With r²SCAN, with faces that a learned potential relaxed and DFT didn't, we obtain for HfGeBi [#129] a formation energy of a 5 nm particle, from slabs that a learned potential relaxed and DFT didn't of -0.121 eV per atom.
Calculations on ScAlW3O12 [#198] with r²SCAN, with faces that a learned potential relaxed and DFT didn't yield a formation energy of a 5 nm particle, from slabs that a learned potential relaxed and DFT didn't of -2.583 eV per atom.
With r²SCAN+rVV10, with faces that a learned potential relaxed and DFT didn't, we obtain for Ga4Si9P10Te3 [#200] a formation energy of a 5 nm particle, from slabs that a learned potential relaxed and DFT didn't of -0.088 eV per atom.
Calculations on InSn3 [#122] (face: (0 0 1)) with r²SCAN+rVV10, with faces that a learned potential relaxed and DFT didn't yield a formation energy of a 5 nm particle, from slabs that a learned potential relaxed and DFT didn't of 0.216 eV per atom.
Calculations on KCuIn2S4 [I-42m] (face: (0 0 1)) with PBEsol, with faces that a learned potential relaxed and DFT didn't yield a formation energy of a 5 nm particle, from slabs that a learned potential relaxed and DFT didn't of -0.546 eV per atom.
With r²SCAN, with faces that a learned potential relaxed and DFT didn't, we obtain for Ti29O14N21 [R-3] a formation energy of a 5 nm particle, from slabs that a learned potential relaxed and DFT didn't of -2.236 eV per atom.
With r²SCAN, with faces that a learned potential relaxed and DFT didn't, we obtain for LiNb8B3O8 [#164] (face: (0 0 1)) a formation energy of a 5 nm particle, from slabs that a learned potential relaxed and DFT didn't of -1.688 eV per atom.
Calculations on Rh2WO6 [I4/m] with r²SCAN, with faces that a learned potential relaxed and DFT didn't yield a formation energy of a 5 nm particle, from slabs that a learned potential relaxed and DFT didn't of -1.324 eV per atom.